Calculated properties

Within transition-state theory on ωB97M-V//r²SCAN+rVV10, the reaction O-H* + SiMe2(NMe2)2 → O-SiMe2(NMe2)* + HNMe2 (SiMe2(NMe2)2 = bis(dimethylamino)dimethylsilane) on OH-terminated amorphous SiO$_{2}$ (4.1 OH nm⁻²) (A = 1.45 nm², P = 10 Pa) (remark: r2SCAN+rVV10 missed its lab check on sticking probabilities; one patch of a glass that a learned potential made; the slab has a lower form) is found to have an E$_{a}$(from adsorbed state, 250 °C) in the Arrhenius rate law of 0.46 eV, a decadic logarithm of the rate coefficient in s⁻¹ for reaction out of the adsorbed state at 250 °C of 6.9, a log10(k$_{rev}$/s⁻¹) at 250 °C of 1.1 and a log10 of the reactive sticking probability at 250 °C of -2.4. The reaction N-H* + Ru(tmm)(CO)3 → N-Ru(CO)3(tmm·H)* (Ru(tmm)(CO)3 = tricarbonyl(trimethylenemethane)ruthenium) at a full inhibitor layer of benzotriazole (bound by benzotriazole + NH2* → C6H4N3* + NH3; 3.4 per nm²) on amorphous Si$_{3}$N$_{4}$ with surface densities of 4.3 NH$_{2}$ and 4.3 NH per nm² (A = 1.16 nm², P = 10 Pa) was studied in transition-state theory on ωB97M-V//r²SCAN+rVV10 (remark: not checked against measurements; a higher saddle may lie on the way; from a constrained structure, not a true saddle; its edge-sharing tetrahedra may be unusually reactive; one patch of a glass that a learned potential made; the slab has a lower form; the true top may be higher; with estimated vibrations), where its E$_{a}$(from adsorbed state, 250 °C) in the Arrhenius rate law equals 3.01 eV, its decadic logarithm of the rate coefficient in s⁻¹ for reaction out of the adsorbed state at 250 °C equals -15.9, its log10(k$_{rev}$/s⁻¹) at 250 °C equals 4.7 and its log10(r$_{fwd}$ / s⁻¹) per site at 250 °C, reverse reaction neglected equals -23.7.